Formula	Space group	System	Theory	Remark	Work function [eV]
tetragonal Pb3Sn2SSe4	I4/mmm, No. 139	(100) surface plane, 6.4-Å-thick slab	optB88-vdW	doubtful	4.20